Computed values

Q: What does r²SCAN give for B at the Zn position in zincblende zinc(II) sulfide (space group F-43m, cubic) (on 1 of 27 sublattice sites) (remark: doubtful)?
A: The net spin magnetic moment per cell is 0.250 Bohr magnetons and the largest single-site spin moment (m_max) is 0.041 Bohr magnetons.

Q: What does DFT-LDA give for a substitutional Pb impurity at the Ga site (PbGa) (site 4 of 5) in trigonal ordered In₀.₃₇₅Ga₀.₆₂₅Se (space group P3m1) (1/15 substitution) (remark: doubtful)?
A: The net spin magnetic moment per cell is 0.319 Bohr magnetons and the largest single-site spin moment (m_max) is 0.074 Bohr magnetons.

Task: estimate the GGA-PBEsol result for a substitutional Sb impurity at the Mg site (SbMg) in orthorhombic MgSiN₂ (space group Pna2₁) (25% Sb doping) (remark: doubtful: the moment doesn't fit the electron count, so bands are partly filled on this k-mesh).
Answer: net spin magnetic moment per cell 0.893 Bohr magnetons and largest single-site spin moment (m_max) 0.122 Bohr magnetons

Task: estimate the GGA-PBEsol result for Sb substituting for Mo in Ni2Mo3O8 (space group P63mc) (1 in 6).
Answer: net spin magnetic moment per cell 7 Bohr magnetons and largest single-site spin moment (m_max) 1.479 Bohr magnetons

Q: What does GGA-PBEsol give for a substitutional Ga impurity at the Ge site (GaGe) in tetragonal Zn₂GeO₄ (space group I4₁/amd) (1/4 substitution) (remark: doubtful: the moment doesn't fit the electron count, so bands are partly filled on this k-mesh)?
A: The net spin magnetic moment per cell is 0.881 Bohr magnetons and the largest single-site spin moment (m_max) is 0.087 Bohr magnetons.

Q: What does GGA-PBEsol give for a substitutional Mo impurity at the Nb site (MoNb) in trigonal Mg₃Nb₆O₁₁ (space group P3̄m1) (1/12 substitution) (remark: doubtful)?
A: The net spin magnetic moment per cell is 0.125 Bohr magnetons and the largest single-site spin moment (m_max) is 0.069 Bohr magnetons.

Q: What does HSE give for Cr substituting for Pt in HfZrPtSe6 (space group Cm) (16.7% Cr) (remark: doubtful: the k-mesh, or the interpolation on it, may be too coarse)?
A: The net spin magnetic moment per cell is 2 Bohr magnetons.

Q: What does TM give for a neutral Al-on-Sb antisite (AlSb) in orthorhombic Al₆As₅Sb (space group Pmm2) (supercell of 72 atoms) (remark: doubtful: the moment doesn't fit the electron count, so bands are partly filled on this k-mesh)?
A: The net spin magnetic moment per cell is 1 Bohr magnetons and the largest single-site spin moment (m_max) is 0.079 Bohr magnetons.

Q: What does HSE give for a substitutional Nb impurity at the Zr site (NbZr) in tetragonal ordered BaZr₀.₅Ti₀.₅O₃ (space group P4mm) (1/4 substitution) (remark: doubtful)?
A: The net spin magnetic moment per cell is 0.250 Bohr magnetons and the largest single-site spin moment (m_max) is 0.082 Bohr magnetons.

Task: estimate the rev-vdW-DF2 result for a neutral Se-on-Mo antisite (SeMo) (next to 6 S) in hexagonal ordered W₀.₂₅Mo₀.₇₅SSe (space group P6̄m2) (supercell of 36 atoms) (remark: doubtful).
Answer: net spin magnetic moment per cell 0.065 Bohr magnetons and largest single-site spin moment (m_max) 0.023 Bohr magnetons

Q: What does r²SCAN give for a neutral Ba vacancy (site 2 of 2) in BaSb (space group P-62m) (36-atom cell) (remark: doubtful)?
A: The net spin magnetic moment per cell is 0.268 Bohr magnetons and the largest single-site spin moment (m_max) is 0.170 Bohr magnetons.

Task: estimate the HSE result for a substitutional Ag impurity at the Hg site (AgHg) in trigonal HgZn₂S₂Se (space group P3m1) (1/4 substitution) (remark: doubtful).
Answer: net spin magnetic moment per cell 0.000 Bohr magnetons and largest single-site spin moment (m_max) 0.000 Bohr magnetons

Q: What does LDA+U give for a neutral O vacancy (site 1 of 4) in MnVP2O8F2 (space group P-1) (28-atom cell)?
A: The net spin magnetic moment per cell is 10 Bohr magnetons and the largest single-site spin moment (m_max) is 3.738 Bohr magnetons.

Q: What does r²SCAN give for a neutral Au vacancy in Na4AuCoO5 (space group Cmcm) (44-atom cell) (remark: doubtful)?
A: The net spin magnetic moment per cell is 17 Bohr magnetons.

Q: What does DD-PBE0 give for a substitutional C impurity at the S site (CS) in kesterite Cu₂ZnSnS₄ (1/16 substitution) (remark: doubtful)?
A: The net spin magnetic moment per cell is 0.250 Bohr magnetons and the largest single-site spin moment (m_max) is 0.046 Bohr magnetons.

Task: estimate the r²SCAN result for a substitutional W impurity at the Ta site (WTa) in tetragonal LiCu₂TaSe₄ (space group P4̄2m) (1/4 substitution).
Answer: net spin magnetic moment per cell 0.998 Bohr magnetons and largest single-site spin moment (m_max) 0.628 Bohr magnetons